Simulation summary

Compound; Symmetry; Functional; Result
Rb2CF6; I-42m; r²SCAN; formation energy -2.3 eV per atom
TlAsS3; Immm; r2SCAN+rVV10; "density 4.92 g/cm³; energy above competing phases 72 meV/atom; cohesive energy 3.12 eV/atom"
YCo2B2; I4/mmm; r²SCAN; calculated band gap 0.0 eV
GaP, doped with 10^15.3 cm⁻³ Be, grown at 600 °C with anion share 0.57 and 10^−1 bar of hydrogen, annealed at 550 °C; -; VASP (PBEsol); "log10 of the holes per cm³ 15.30; supersaturation -1.21 eV"
Zn2TaN3; Cmc2_1; HSE06+D3; magnetic moment 0.0 μB per atom
CsLiRu2As2; P4mm; r2SCAN+rVV10; magnetic moment 0.0 μB per atom
Ni2BeGe2; P-3m1; r²SCAN; magnetic moment 0.0 μB per atom
Ca2Sc2Ru3H2; I4/mmm; r²SCAN; "density 5.71 g/cm³; energy above competing phases 117 meV/atom; cohesive energy 4.35 eV/atom; states at Fermi level 0.37 per eV per atom"
AlPO4 with the CAN topology at 350 K and 5 bar; -; PBE-D3(BJ); energy above the quartz form 10.4 kJ/mol per T
Cs10Cd2O7; P-1; GGA-PBE; volume 31 Å³ per atom
GeO; Pnma; r2SCAN+D4; "density 4.71 g/cm³; energy above competing phases 201 meV/atom"
ScMo6S8; P-1; r²SCAN; "density 5.04 g/cm³; energy above competing phases -16 meV/atom; cohesive energy 5.11 eV/atom; states at Fermi level 0.22 per eV per atom"
Ag3Mg2TaO6; C2/m; r²SCAN; magnetic moment 0.0 μB per atom
Si: the Si(001) surface with 1 As, 1 Si and 2 H added, structure b66d82; -; our DFT code (PBEsol); energy from the start -2.45 eV
MgBH; R-3m; r²SCAN; formation energy -0.1 eV per atom
SrZrF6; R-3m; r²SCAN; "density 4.29 g/cm³; cohesive energy 5.67 eV/atom"